Within time-dependent r2SCAN, Li₂MgSiS₄ (space group Pc) is found to have a position of the main maximum of −Im(1/ε) in TD-DFT of 18.0 eV.

Within time-dependent LDA, Ba₂Rh₃Ir₂B₄ (space group Fmmm) is found to have a position of the main maximum of −Im(1/ε) in TD-DFT of 27.1 eV.

Within time-dependent LDA, ScMo7 (space group Im-3m) is found to have a position of the main maximum of −Im(1/ε) in TD-DFT of 24.2 eV.

Within time-dependent r2SCAN, Re2Si (space group Pnma) is found to have a position of the main maximum of −Im(1/ε) in TD-DFT of 26.0 eV.

Within time-dependent LDA, gamma-MoC is found to have a position of the main maximum of −Im(1/ε) in TD-DFT of 27.7 eV.

Li₂P₂S₆ (space group C2/m) was studied in time-dependent LDA, where its position of the main maximum of −Im(1/ε) in TD-DFT equals 19.1 eV.

ZrOs₂ (space group I4/mmm) was studied in time-dependent LDA, where its position of the main maximum of −Im(1/ε) in TD-DFT equals 23.7 eV.

Within time-dependent LDA, zinc-blende AlAs (space group F-43m) is found to have a position of the main maximum of −Im(1/ε) in TD-DFT of 15.7 eV.

Ru₄Al₂SiB₂ (space group P4/mmm) was studied in time-dependent r2SCAN, where its position of the main maximum of −Im(1/ε) in TD-DFT equals 24.7 eV.

tetragonal Mo₂B (space group I4/mcm) was studied in time-dependent LDA, where its position of the main maximum of −Im(1/ε) in TD-DFT equals 25.3 eV.

Li₄Cl (space group I4₁/amd) was studied in time-dependent LDA, where its position of the main maximum of −Im(1/ε) in TD-DFT equals 12.0 eV.

Li₂CrCl₆ (space group P3̄1m) was studied in time-dependent LDA, where its position of the main maximum of −Im(1/ε) in TD-DFT equals 23.2 eV.